Task: estimate the Boltzmann equation in r2SCAN result for marcasite-type OsP2 in Pnnm (temperature: 300, grain: 50).
Answer: direction-averaged lattice contribution to the thermal conductivity at 300 K from Boltzmann transport theory at the r2SCAN level 39.10 W m⁻¹ K⁻¹ and r2SCAN κ$_{ph}$ at 300 K for a crystallite size of 50 nm 12.6 W m⁻¹ K⁻¹

Q: What does r²SCAN give for the scandium nickel silicide ScNi$_{2}$Si$_{3}$ in I4/mmm, No. 139?
A: The volume per atom is 14 Å^3/atom.

Task: estimate the r²SCAN result for orthorhombic Ti$_{3}$Sn.
Answer: calculated density 6.04 g/cm^3 and electronic density of states at the Fermi level N(E$_{F}$) 0.68 per eV per atom
In experiments on Ti3Sn (P63/mmc), the density is 6 g/cm³.

Q: What does r²SCAN give for RaGaBO$_{4}$ in I$\bar{4}$, No. 82?
A: The calculated density is 5.98 g/cm^3 and the energy of cohesion is 5.68 eV atom⁻¹.

Q: What does r2SCAN+rVV10 give for the barium gallium iodide Ba$_{2}$Ga$_{2}$I in P6$_{3}$/mmc, No. 194?
A: The ΔE$_{f}$ is -1.1 eV atom⁻¹.

Task: estimate the phonons alone in PBEsol, at 300 K result for intermetallic YPt$_{2}$In in P6$_{3}$/mmc, No. 194.
Answer: electron λ$_{mfp}$(300 K) 7.1 nm

Task: estimate the r2SCAN+rVV10 result for BiTh$_{2}$AsN$_{2}$ in Amm2, No. 38.
Answer: volume per atom 23 Å^3/atom

Task: estimate the r2SCAN, of the electrons alone, at long wavelengths result for Rb3BAs2 in C2/c.
Answer: birefringence δ 0.473 and n 2.063

Task: estimate the r²SCAN result for intermetallic Nb$_{5}$Ga$_{13}$ in Cmmm, No. 65.
Answer: bulk modulus B$_{0}$ 138 GPa

Q: What does r2SCAN+rVV10 give for NaAlSiTe$_{4}$ in I$\bar{4}$, No. 82?
A: The calculated density is 4.25 g/cm^3, the formation energy ΔE$_{cp}$ relative to the most competing phases is 22 meV per atom and the energy of cohesion is 3.30 eV atom⁻¹.

Q: What does phonons alone in r2SCAN, at 300 K give for Sc$_{3}$BBi in Pm$\bar{3}$m, No. 221?
A: The electron MFP at 300 K from r²SCAN is 5.5 nm.

Task: estimate the r2SCAN, of the electrons alone, at long wavelengths result for intermetallic K$_{2}$CuBi in Cmcm, No. 63.
Answer: birefringence δ 0.517 and n 2.645